GGA-PBEsol predicts that S diffusion along the symmetric tilt grain boundary of hcp Ru with boundary plane (10-11) and tilt axis [1-210] (remark: the same calculation in r2SCAN missed its lab check) has an energy of the substitutional S above the most stable state of S there of 0.00 eV, an energy of the pair of substitutional S and a vacancy on Ru sites above the most stable state of S there of 1.38 eV and an energy of the S interstitial or interstitialcy above the most stable state of S there of 1.23 eV.